| compound | space group | system | theory | result |
|---|---|---|---|---|
| Ba4SnSb | I4mm | - | r²SCAN+rVV10 | formation energy per atom -0.88 eV per atom |
| karrooite (magnesium dititanate) | Cmcm | temperature: 300, mass of: Mg, mass: 112.4 | Boltzmann equation in the hybrid HSE06, with Mg's mass set to 112.4 | ⟨κl⟩ (300 K, BTE, HSE06, one element assigned a different mass) 7.64 W/m-K; κL along the highest-κL direction with one element's mass modified (BTE, HSE06, 300 K) 8.46 W/m-K; smallest eigenvalue of κ_lat (HSE06, phonon BTE, T = 300 K, one element's mass altered) 7.00 W/m-K; ratio of maximum to minimum directional lattice thermal conductivity at 300 K from the Boltzmann transport equation with HSE06 and a modified atomic mass for one element 1.21; isotopically pure κ_lat at 300 K (orientational average, phonon BTE, HSE06, mass substitution on one element) 7.74 W/m-K; HSE06-BTE average phonon linewidth normalized by frequency at 300 K with mass substitution on one element 3.04 % |
| Sc₃Si₂ | P4/mbm | - | G0W0@r²SCAN | excited-electron lifetime at 2 eV from one-shot GW 3.6 fs; electron IMFP at 2 eV (G0W0) 0.9 nm; electron IMFP at 5 eV (G0W0) 0.2 nm; hot-hole lifetime at 2 eV (G0W0) 3.7 fs; hole IMFP at 2 eV (G0W0) 1.4 nm |
| LiSc₄O₅ | I4/m | - | DFT (r2SCAN) | spread of SC gap Δ(k) over the FS, r2SCAN 72 %; coherence length ξ of the defect-free superconductor calculated with the r2SCAN functional 316 nm; clean-limit London penetration depth (r2SCAN) 46 nm; electron–phonon coupling constant times mean square phonon energy in r2SCAN 725 meV²; logarithmic average phonon frequency ω_log in r2SCAN 35.5 meV |